Calculated properties

1. Si2H6* → 2 SiH3* on O-precovered Ru(0001) (5.9 O/nm²), in-plane cell area 1.02 nm²: rev-vdW-DF2 (remark: this method missed its lab check on clean surfaces' barriers) E_TS − E(separately adsorbed products) 0.71 eV, TS energy vs. gas-phase reactant -3.42 eV
2. surface reaction POF3(a) → PF3(a) + O(a) on Ir(111) at a pre-existing PF3 coverage of 2.9 nm⁻², in-plane cell area 1.03 nm²: RPBE//rev-vdW-DF2 E_TS − E(separately adsorbed products) 0.84 eV, E_TS(covered) − E_TS(clean), both relative to the gas phase 0.06 eV